Simulation summary

AsClHfO<sub>4</sub> [P2<sub>1</sub>/m] | DFT-r2SCAN | volume: 14.0 A^3/atom
U-Sc-Zr-Pt compound USc<sub>2</sub>Zr<sub>2</sub>Pt<sub>5</sub> [Cmcm] | DFT-r2SCAN | volume: 19.6 A^3/atom
Li-Tl compound Li<sub>2</sub>Tl [P6/mmm] | DFT-r2SCAN | volume: 19.0 A^3/atom
CsAu(CN)2 [R-3m] | r2SCAN+rVV10 | volume: 23.6 A^3/atom